Computed values

When LiNbO3-type zinc metastannate (space group R3c) is calculated with DFT-r2SCAN, the depth of the self-trapped hole's level is 1.02 eV and the hole self-trapping energy is 0.369 eV. We ran DFT-HSE06 on monoclinic HfO20Sn9 (space group C2/m) and found that its calculated band gap is 3.16 eV. We ran DFT-r2SCAN on α2-GaTi3 and found that its density is 5.46 g/cm³, its cohesive energy is 4.57 eV/atom and its states at Fermi level is 0.424 per eV per atom. When the (10-10) facet of rocksaline MgMoN2 is calculated with DFT-r2SCAN, the ionization energy is 3.37 eV.